First-principles data

GaN, boron-manganese pair (BGa–MnGa), defect charge 0, C1 point symmetry; RPBE at r2SCAN's lattice; mean distance from B to 4 N neighbours (for the defect's B) 1.644 Å
AlN, boron-hafnium pair (BAl–HfAl), defect charge +1, C1 point symmetry; HSE06 at r2SCAN's lattice; mean distance from B to 4 N neighbours (for the defect's B) 1.664 Å